DFT results

Calculations on Sc2BiSbSe4Te2 (P1) with HSE06 yield a calculated widest band gap in the vicinity of the Fermi level of 0.927 eV and a calculated HOMO-LUMO energy gap ΔEHL of 0.927 eV.
Calculations on WMoS3Se (P3m1) with PBE yield a calculated widest band gap in the vicinity of the Fermi level of 0.757 eV and a calculated HOMO-LUMO energy gap ΔEHL of 0.757 eV.